First-principles data

[DD-r²SCAN] diamond cubic Si in Fd-3m, As_Si–Pt_Si, net magnetization 1 μB (q = 0), 2 μB (q = -1) (remark: the spin is unsure; such values missed their lab check): emission linewidth at 0 K for hole capture by the -1 charge state = 0.12 eV